DFT results

Ni2GaGe (space group Pmm2)
functional: DFT (r2SCAN)
ΔHf: -0.3 eV per atom

Li3UO3N (space group Imm2)
functional: DFT (r2SCAN)
ΔHf: -2.3 eV per atom

(051)-oriented Li10Au3Zn4GaAl2As10 surface (space group C222)
functional: DFT (r2SCAN)
surface energy σ: 0.5 J m⁻²

As2S3 (space group Pmn21), window: 150 450
functional: HSE06+D3
wavenumber of the most intense Raman band in the 150–450 cm⁻¹ region at the HSE06 level: 381 cm⁻¹
dS/dΩ of the strongest Raman line within 150–450 cm⁻¹ (HSE06): 2692.4 10⁻⁹ per cm and steradian
total Raman scattering efficiency in the 150–450 cm⁻¹ range (HSE06, LO modes excluded): 6995.8 10⁻⁹ per cm and steradian
fraction of the full spectrum's integrated Raman intensity due to the strongest line from 150 to 450 cm⁻¹, calculated with HSE06: 32 %
HSE06 maximum zone-center phonon frequency without the non-analytical term correction: 407 cm⁻¹

InGaAl5Sb5As2 (space group P1)
functional: DFT (r2SCAN)
net spin moment: 0.0 μB/atom

ZnBe2O3 (space group Cmc2_1)
functional: hybrid DFT (HSE06)
theoretical Eg: 5.8 eV

LiB (space group R-3m)
functional: DFT (r2SCAN)
volume per atom: 12 Å³/atom

BaHo2PtO5 (space group Pnma)
functional: DFT (r2SCAN)
volumetric mass density: 9.54 g/cm³